First-principles data

PBEsol gives the Hf-Pd-Ag compound Hf2Pd3Ag (P4mm) a bulk modulus B of 169 GPa.

GFN1-xTB (tight binding) gives In3P2As (Pmm2) a bulk modulus B of 62 GPa.

PBEsol gives FeYB2O6 (R-3) (remark: not the ground state) a bulk modulus B of 163 GPa.

MACE-MPA-0 (machine-learned potential) gives barium lanthanum copper selenide (BaLaCuSe4) (I4mm) a bulk modulus B of 57 GPa.

PET-MAD-S 1.6 (machine-learned potential) gives Ti6PtIn (Pm-3) a bulk modulus B of 126 GPa.

PBEsol gives the V-Cu compound V3Cu2 (I4/mmm) a bulk modulus B of 191 GPa.

rVV10 gives HfGe3S2Se6 (Pm) a bulk modulus B of 28 GPa.

PBEsol gives zirconium platinum silicide (ZrPtSi2) (R-3m) a bulk modulus B of 162 GPa.